Ca2BiI (R-3m), carriers: holes; hybrid DFT (HSE06); minimum effective mass of holes over all directions (HSE06 w/o SOC): 0.78 mₑ; heaviest-direction effective mass of holes from the HSE06 hybrid functional neglecting spin-orbit interaction: 1.81 mₑ; assured HSE06 hole DOS effective mass without spin-orbit coupling: 1.50 mₑ; valence band complexity factor N_v*K* from HSE06 without spin-orbit coupling: 1.9; assured p-type complexity factor (non-SOC HSE06): 1.9; smallest direct gap between the top valence band and the next lower band near the valence band maximum (HSE06, no spin-orbit coupling): 0.00 eV
F₃₅Li₆Nb₅OW(001) surface (P1); r2SCAN+rVV10; depth of the valence band maximum below the vacuum level in semilocal DFT: 10.22 eV; χ (semilocal DFT): 5.33 eV
AsNbO₄ (P2₁/c); r2SCAN+rVV10; density: 4.82 g/cm³; energy relative to the most stable decomposition products: -2 meV atom⁻¹; atomisation energy per atom: 5.79 eV atom⁻¹
Ba₂P (R3̄m); r2SCAN+rVV10; density: 3.50 g/cm³; energy relative to the most stable decomposition products: 28 meV atom⁻¹; atomisation energy per atom: 3.70 eV atom⁻¹; N(E_F): 0.27 per eV per atom
TbEr3Br6 (P2/m); r2SCAN+rVV10; bulk modulus B_0: 28 GPa
GaSe₇Ta₃₂ (P4mm); r2SCAN+rVV10; computed bandgap energy: 0.00 eV
As₃Be₂SbSi₂ (C2); hybrid DFT (HSE06); computed bandgap energy: 1.40 eV
C₅Sc₄Ta₂ (C2/m); DFT (r2SCAN) (remark: the magnetic order is undecided); maximum local moment m_max: 0.04 μB; saturation magnetization: 0.05 T; Fermi-level spin polarization magnitude: 6 %